Simulation summary

| Crystal | Symmetry | Case | Functional | Remark | Result |
|---|---|---|---|---|---|
| a-SiO2 surface with an areal OH density of 4.1 × 10¹⁴ cm⁻² | - | reaction O-H* + O-Zr(OH)3* → (O)2Zr(OH)2* + H2O (condensation; following O-H* + ZrCl4 → O-ZrCl3* + HCl and then O-ZrCl3* + H2O → O-ZrCl2(OH)* + HCl and then O-ZrCl2(OH)* + H2O → O-ZrCl(OH)2* + HCl and then O-ZrCl(OH)2* + H2O → O-Zr(OH)3* + HCl; the grafted Zr is bonded to one O and one OH of the surface), in-plane supercell area of 1.45 nm² | r²SCAN+rVV10 | may be largely strain; one patch of a glass that a learned potential made | highest occupied level of the slab (after the step, with any gaseous product gone, relative to vacuum) -7.77 eV; lowest unoccupied level of the slab (after the step, with any gaseous product gone, relative to vacuum) -1.75 eV; change in the cell's outward dipole (after the step, with any gaseous product gone, from the surface before the step) 0.18 e Å |
| RhCl3 adsorbed on Rh(111) precovered with 9.9 O per nm² | - | 1.01 nm² cell | rev-vdW-DF2 | the layer rearranges into a higher form than its reference, and a lower one may exist; the search may have missed a lower arrangement of the layer | shortest bond from adsorbate Rh to surface Rh 2.52 Å; shortest bond from adsorbate Cl to surface Rh 2.35 Å; longest Rh-Cl bond length within the adsorbate 2.34 Å |
| free-standing HfO2 slab (parent phase: monoclinic P21/c, orientation: (111), cation layers: 6) | - | bare, doped with 2 N for O and 1 O vacancy per 49 Å² cell, dopants in the second cation layer | one-shot HSE06 on r²SCAN+rVV10 orbitals and geometries | the same calculation in r2SCAN+rVV10 missed its lab check; includes a lasting rearrangement of the host; includes a move of the O vacancy to the surface | segregation energy from the film's middle (negative if favorable) -0.373 eV per N |
| splitting of adsorbed CF into adsorbed carbon and fluorine atoms on the ruthenium (0001) surface already carrying 5.9 iodine atoms per square nanometer | - | in-plane cell area 1.02 nm² | rev-vdW-DF2 | - | C-F distance in the transition state (breaking bond) 1.88 Å; magnitude of the transition state's imaginary frequency (rigid slab) 212 cm-1; net Bader charge on the adsorbate in the transition state -0.92 e; zero-point correction to the forward barrier -0.05 eV |
| HfZrO4 | Pc | hafnium-site silver, ferroelectric orthorhombic phase with alternating (001) planes of Hf and Zr, q = -1 | r2SCAN | - | Bader charge of O (mean over 2 atoms 2.0 Å from the defect's centre) -1.13 e; Bader charge of O (mean over 2 atoms 2.1 Å from the defect's centre) -1.19 e; Bader charge of O (one atom 2.4 Å from the defect's centre) -1.28 e; Bader charge of O (one atom 2.6 Å from the defect's centre) -1.31 e; Bader charge of O (one atom 2.7 Å from the defect's centre) -1.28 e; Bader charge of O (one atom 3.2 Å from the defect's centre) -1.32 e |
| rhombohedral perovskite LaAlO3 | - | complex of the aluminum vacancy and aluminum-site magnesium, ground-state configuration in each charge state | HSE06 | rough, as the host's stress is far from linear; the pair may not be bound; not checked against measurements | transition level above the valence band top at a hydrostatic volume change of -1.5% (-2/-4) 1.574 eV; transition level above the valence band top at a hydrostatic volume change of +1.5% (-2/-4) 1.487 eV; transition level above the valence band top at +2% biaxial strain in the (001) plane (-2/-4) 1.450 eV; transition level above the valence band top at -1% strain under uniaxial stress along [100] in the most favourable orientation (-2/-4) 1.447 eV; transition level above the valence band top at +1% strain under uniaxial stress along [100] in the most favourable orientation (-2/-4) 1.490 eV |
| perovskite-phase BaTiO3 with Ca occupying 2 of the Ba sites and Zr occupying 2 of the Ti sites in 8 formula units | - | unstressed Cm phase, single quasi-random configuration, pseudocubic frame with a ≤ b ≤ c | LDA | the same calculation in r2SCAN+rVV10 missed its lab check; the cell is polar, so this may be a frozen ferroelectric's response | soft-mode frequency along a 55 cm-1; soft-mode frequency along b 55 cm-1; soft-mode frequency along c 171 cm-1; soft-mode share of the ionic permittivity along a 0.16; soft-mode share of the ionic permittivity along b 0.16; soft-mode share of the ionic permittivity along c 0.15 |
| cubic GaP | - | gallium-site palladium, charge 0, spin 3/2, about Td symmetry, nucleus: Ga with 4 P at 2.36 Å, 7.7 Å from the atom with the most spin, mean of 12 alike | HSE06 | the ground state is unsure | net spin on the atom (in its Voronoi cell) 0.005 electrons; net p spin on the atom (in its PAW sphere) 0.004 electrons; net d spin on the atom (in its PAW sphere) 0.001 electrons |
| α-Al2O3 | R-3c | Ca on Al's site next to interstitial Cu, charge -1, spin 1/2, about C3 symmetry, nucleus: O with 3 Al at 1.79 to 1.88 Å and 1 Cu at 2.10 Å, 2.46 Å from the atom with the most spin, mean of 3 alike | PBEsol on HSE06 geometries | this charge is never the stable one; the sign means little, as η is near 1 | quadrupole coupling eQVzz/h of ¹⁷O 1.37 MHz |
| second transition state in the aqueous cleavage of the Si-C bond of Si(OH)F2-CH3 (a low-k organosilicate cluster model) by NH2O⁻ | - | 3 further explicit waters, etchant at 1 mol/L, associative path; at this point: Si-C breaks and H transfer | ωB97M-V/SMD//B3LYP-D4 | - | Si-C Wiberg bond order (bond to the leaving group) 0.35; intrinsic atomic orbital charge on the central Si 1.85 e; intrinsic atomic orbital charge on the leaving C -0.92 e |
| N ingress at the Al-terminated (110) face of Al3Ti | - | 5.7 nitrogen adatoms per square nanometer (4 per cell), all left on the surface but the most weakly bound, which moves from its best surface site to its best buried site no deeper than 2.15 Å | r²SCAN+rVV10 + harmonic transition-state theory on rescaled rev-vdW-DF2 geometries and vibrations | not checked against measurements | log10 of the rate constant in s⁻¹ (200 °C) 7.7; log10 of the rate constant in s⁻¹ (300 °C) 8.6; log10 of the rate constant in s⁻¹ (400 °C) 9.2 |
| first intermediate formed when HF2⁻ cleaves the Si-N bond of Si(OH)3-NHSiH3 (a silicon nitride model cluster) in water | - | no further explicit waters, etchant at 1 mol/L, associative path; at this point: adduct | ωB97M-V/SMD//B3LYP-D4 | - | Si-N Wiberg bond order (bond to the leaving group) 0.73; intrinsic atomic orbital charge on the central Si 1.87 e; intrinsic atomic orbital charge on the leaving N -1.20 e; Si-F Wiberg bond order (new bond) 0.47 |
| Zn at the Σ3 (111)[1-10] symmetric tilt grain boundary in bcc Mo | - | substituting for Mo 1.9 Å from the boundary plane, one solute atom per 0.69 nm² | r2SCAN | this method missed its lab check | segregation energy from a substitutional site in bulk Mo (negative if bound) -0.15 eV |
| a-InGaZnO4 cooled at a rate of 270 × 10¹² K/s | - | O atom (bonded to 3 Ga; 3.56 Å from the defect) at an O vacancy with one H 2.7 Å away (charge -1; as H on metal; the missing O was bonded to 1 In, 1 Ga and 1 Zn; the metals nearest to the vacant site are In at 1.3 Å, Ga at 1.6 Å, Zn at 2.7 Å, In at 3.1 Å and Ga at 3.4 Å) | r2SCAN | not checked against measurements; a learned potential made the glass; metals trap two of the electrons, and in HSE06 such forms are almost never as stable as charge +1; without the cell's charged background, about 0.2 eV higher per unit of positive charge; with the core hole its sign may differ | initial-state O 1s binding-energy shift (relative to its element's mean in the defect-free film) 0.00 eV; initial-state O 1s binding-energy shift (relative to the same atom without the defect) -0.19 eV |
| CH4 on hydroxyl-covered monoclinic ZrO2 (-111) with μ1-OH, bridging OH and H2O densities of 2.3, 2.3 and 2.3 nm⁻², respectively | - | not dissociated, surface concentration 0.75E14 cm-2 | r²SCAN+rVV10 | - | shortest nonbonded distance from adsorbate H to surface Zr 2.76 Å; largest change in C-H bond length on adsorption 0.006 Å |
| TiO2(101) (anatase, clean surface) | - | intact adsorbed TaCl5, coverage 0.86 × 10¹⁴ cm⁻² | r²SCAN on r²SCAN+rVV10 geometries | - | shift of the vacuum level by the adsorbate (relative to the adsorbate-free surface) 0.71 eV |
| Si3H8* → SiH3SiHSiH3* + H* step on Si-terminated TaSi2(10-12) at a N(CH3)2 precoverage of 3.9 nm⁻² | - | in-plane cell area 1.53 nm² | RPBE//rev-vdW-DF2 | the saddle has no imaginary mode on a rigid slab; the layer rearranges into a higher form than its reference, and a lower one may exist; the saddle is mainly another motion than the bond's breaking; it binds differently on the clean surface | energy of the transition state less that on the clean surface, both relative to the gas 2.03 eV |
| clean Al(111) single-crystal surface | - | ordered monolayer of the sulfonic acid C6H6O3S (R-SO3H → RSO3* + ½ H2, R = phenyl), packing density 4.84 molecules/nm², 2 per supercell | r²SCAN+rVV10 on rev-vdW-DF2 geometries | this kind of calculation missed its lab check; such changes were mostly too negative; a thicker slab binds a little more weakly | change in work function on coating -2.16 eV |
| (-111)-oriented β-ZrF4 surface | - | ligand transfer F* + AlH(CH3)2 → H* + AlF(CH3)2, which hands H to a top Zr atom (originally bonded to 6 F), surface area of 1.80 nm² per cell | transition-state theory on rev-vdW-DF2//r²SCAN+rVV10 | r2SCAN+rVV10 missed its lab check on barriers; a higher saddle may lie on the way; a lower path may exist; the products lie above the transition state | log10 of the rate constant of crossing the barrier in s⁻¹ (from the adsorbed state, 150 °C) 6.7; log10 of the rate constant of crossing the barrier in s⁻¹ (from the adsorbed state, 250 °C) 7.9; log10 of the rate constant of crossing the barrier in s⁻¹ (from the adsorbed state, 350 °C) 8.8 |
| an α-In2Se3-type monolayer of AlInTe3 (Te-Al-Te-In-Te from the bottom) | - | the polar form is the one with its fourfold metal below, in the reversed form with its fourfold metal above, on the polar form's lattice | HSE06 on r²SCAN+rVV10 geometries | not checked against measurements | valence band maximum relative to the vacuum above (at 0.36 of the way from Γ to M) -5.043 eV; conduction band minimum relative to the vacuum above (at 0.95 of the way from Γ to M) -3.424 eV |
| uncovered (111) face of iridium | - | band of the rock of CH3 bonded to N (mixed with the antisymmetric deformation of CH3 bonded to N; the highest in wavenumber of 4 such; 3 modes per cell) at the reacting site after the step Hf(NMe2)4 → Hf(NMe2)3* + NMe2*, in-plane cell area of 1.0 nm² | PBEsol | such values missed their lab check in r2SCAN+rVV10; the product may have lower forms | harmonic wavenumber (intensity-weighted mean) 1221 cm-1 |
| (110)-oriented silicon in which every top surface atom carries one H atom | - | etch step (*Si)(*SiH)2SiH + Cl2(g) → (*Si)(*SiH)SiHCl + *SiHCl (Cl2 breaking the Si-Si chain bond), simulation cell of 1.25 nm² | HSE06-D3(BJ)//r²SCAN+rVV10 | its k-points omit Γ, so the gap may be too wide | calculated gap of the thin slab with its surface states (before the step) 2.51 eV; highest occupied level of the slab (before the step, relative to vacuum) -5.55 eV; lowest unoccupied level of the slab (before the step, relative to vacuum) -3.04 eV; calculated gap of the thin slab with its surface states (after the step, with any gaseous product gone) 2.47 eV; highest occupied level of the slab (after the step, with any gaseous product gone, relative to vacuum) -5.79 eV; lowest unoccupied level of the slab (after the step, with any gaseous product gone, relative to vacuum) -3.32 eV |
| Al(N(CH3)2)3* + CoCl2* → Al(N(CH3)2)3Cl* + CoCl* on the Al/Co-terminated CoAl(110) surface | - | - | rev-vdW-DF2 | this method missed its lab check; the program warned about an electronic state; the barrier may be far too high, as the path may not begin at the reactant's lowest pose | activation barrier from the separately adsorbed reactants 0.88 eV |
| amorphous In-Zn oxide (In:Zn = 1:3) | - | O atom (bonded to 2 In and 2 Zn at 1.93 to 2.44 Å), defect-free, quenched sample 6 | HSE06 on r²SCAN geometries | such values missed their lab check; a learned potential made the glass | quadrupole coupling C_Q of ¹⁷O 3.74 MHz |